Calculated properties

model SiOCH: methylated a-SiO2, 2.8 Si-CH3 nm⁻², 1.4 OH nm⁻², reaction O-H* + Ru(EtCp)(dmpd) → O-Ru(EtCp)* + Hdmpd (Ru(EtCp)(dmpd) = (2,4-dimethylpentadienyl)(ethylcyclopentadienyl)ruthenium) at a full inhibitor layer of (dimethylamino)trimethylsilane (bound by SiMe3(NMe2) + H* → SiC3H9* + C2H7N; 0.7 per nm²), surface cell area 1.45 nm², p = 10 Pa by transition-state theory on HSE06-D3(BJ)//r²SCAN+rVV10 (remark: not checked against measurements; from a constrained structure, not a true saddle; one patch of a glass that a learned potential made; the slab may have a lower form; the top may be a constrained point on the way into the layer; with estimated vibrations) => base-10 logarithm of the per-site net rate in s⁻¹ at 150 °C, assuming no competing reactions -15.3, base-10 logarithm of the per-site net rate in s⁻¹ at 250 °C, assuming no competing reactions -12.2, base-10 logarithm of the per-site net rate in s⁻¹ at 350 °C, assuming no competing reactions -10.4
ruthenium (0001) surface with an ordered (2×2) oxygen adlayer in hcp hollows at 1/4 monolayer coverage, reaction Ru(EtCp)2 → C14H17Ru* + H* (by C-H scission, with the H going to the surface's O; Ru(EtCp)2 = bis(ethylcyclopentadienyl)ruthenium), surface cell area 1.01 nm², p = 10 Pa by transition-state theory on optB88-vdW//r²SCAN+rVV10 (remark: r2SCAN+rVV10 missed its lab check on sticking probabilities; a higher saddle may lie on the way; crowded by its periodic images; the product can fall back, so it assumes a further step that takes 1 s; the saddle covers only part of the step; with estimated vibrations) => base-10 logarithm of the per-site net rate in s⁻¹ at 150 °C, assuming no competing reactions -0.7, base-10 logarithm of the per-site net rate in s⁻¹ at 250 °C, assuming no competing reactions -1.5, base-10 logarithm of the per-site net rate in s⁻¹ at 350 °C, assuming no competing reactions -3.4, base-10 logarithm of the per-site net rate in s⁻¹ at 450 °C, assuming no competing reactions -4.8
amorphous Si3N4 with 4.3 NH2 and 4.3 NH per nm², reaction [C6H5S]* + Mo(CO)6 → [C6H5S]Mo(CO)5* + CO at a full inhibitor layer of benzenethiol (bound by PhSH + NH2* → C6H5S* + NH3; 3.4 per nm²), less one molecule per cell,, 1.16 nm² cell, gas at 10 Pa by transition-state theory on optB88-vdW//r²SCAN+rVV10 (remark: not checked against measurements; from a constrained structure, not a true saddle; its edge-sharing tetrahedra may be unusually reactive; one patch of a glass that a learned potential made; the slab has a lower form; with estimated vibrations) => base-10 logarithm of the per-site net rate in s⁻¹ at 150 °C, assuming no competing reactions -20.6, base-10 logarithm of the per-site net rate in s⁻¹ at 250 °C, assuming no competing reactions -16.8, base-10 logarithm of the per-site net rate in s⁻¹ at 350 °C, assuming no competing reactions -14.2
bare W(110), reaction EtI → C2H4* + I* + H* (in which further bonds part too; EtI = iodoethane), 1.13 nm² cell, gas at 10 Pa by transition-state theory on optB88-vdW//r²SCAN+rVV10 (remark: r2SCAN+rVV10 missed its lab check on sticking probabilities; a structure isn't fully relaxed; other bonds change too) => base-10 logarithm of the per-site net rate in s⁻¹ at 150 °C, assuming no competing reactions 4.3, base-10 logarithm of the per-site net rate in s⁻¹ at 250 °C, assuming no competing reactions 4.3, base-10 logarithm of the per-site net rate in s⁻¹ at 350 °C, assuming no competing reactions 4.2, base-10 logarithm of the per-site net rate in s⁻¹ at 450 °C, assuming no competing reactions 4.2